Computed values

Compound	Space group	Functional	Remark	Result
LiRuCl6	R-3	SevenNet-l3i5 (machine-learned potential)	not the ground state	formation energy -0.75 eV per atom
MgHg2WN4	I-42m	PET-MAD-S 1.6 (machine-learned potential)	without LO-TO splitting	highest zone-center phonon frequency 848 cm⁻¹